Formula; Space group; Method; Plasma frequency [eV]; r.m.s. Fermi speed [×10⁵ m/s]; Bulk resistivity × electron mean free path [×10⁻¹⁶ Ω m²]; min. plasma freq. [eV]; Largest intraband plasma frequency [eV]; Best-axis ρλ [×10⁻¹⁶ Ω m²]
SrPd2GaSn; P4/nmm; r2SCAN; 4.80; 5.78; 13.0; 3.99; 5.16; 11.0
Y3RhPt2AlSn2; Amm2, no. 38; r2SCAN; 3.77; 4.96; 18.3; 2.82; 5.16; 9.97